Calculated properties

We ran HSE on a neutral Zn-site vacancy (site 3 of 3) in Zn$_{6}$S$_{2}$Se$_{3}$Te [P$\bar{4}$m2] (24-atom cell) (remark: doubtful) and found that its net spin moment of the cell is 0.249 μB and its largest spin moment on one atom is 0.108 μB.
We ran OFR2 on Rh substituting for Cu in 2H-CuAlO2 [P63/mmc] (25% Rh) (remark: doubtful) and found that its net spin moment of the cell is 0.313 μB and its largest spin moment on one atom is 0.280 μB.